Simulation summary

With ωB97M-V//ωB97X-D3(BJ), we obtain for the gas-phase dissociative ionization e⁻ + ZrF3(OH) → ZrF2(OH) + F⁺ + 2 e⁻ (remark: not checked against measurements) a thermochemical threshold energy at 0 K of 24.14 eV.

With ωB97M-V//ωB97X-D3(BJ), we obtain for MnBr⁺ formation from gas-phase MnOBr (e⁻ + MnOBr → MnBr⁺ + O + 2e⁻) (remark: not checked against measurements; spin-contaminated) a thermochemical threshold energy at 0 K of 11.70 eV.

Calculations on the gas-phase dissociative electron attachment e⁻ + SiBr → Si⁻ + Br with r²SCAN-D4//ωB97X-D3(BJ) (remark: not checked against measurements) yield a thermochemical threshold energy at 0 K of 2.32 eV.

Calculations on the gas-phase dissociative ionization e⁻ + TiCpH → TiCp⁺ + H + 2 e⁻ with CCSD(T)//ωB97X-D3(BJ) (remark: not checked against measurements) yield a thermochemical threshold energy at 0 K of 8.78 eV.